Computed values

Crystal & Space group & Case & Functional & Result & expt. \\
\hline
Pt2HfS2Se4 & P3m1 & external pressure of 1 GPa & HSE06+D3 & atomic volume 21.0 Å³ per atom & - \\
Mg2GeSe4 & Fd-3m & +1.5% biaxial strain in the (001) plane & HSE06 & calculated energy band gap 0.20 eV & unstrained Mg2GeSe4 (orthorhombic, Pnma): band gap 2.02 eV (single crystal) \\
zircon-type scandium orthovanadate & I4_1/amd & - & MS-PBEl & photon energy at which the absorption coefficient reaches 10 μm⁻¹ 3.956 eV; power reflection coefficient at 589 nm 16.74 %; refractive index at a wavelength of 589 nm 2.385; extinction coefficient at 589 nm 0.000; refractive index at a wavelength of 193 nm 2.530; extinction coefficient at 193 nm 1.381 & - \\
SnPtSSe3 & Cm & - & HSE06+D3 & ⟨dNN⟩ (Sn site, 6-fold coordination) 2.640 Å & - \\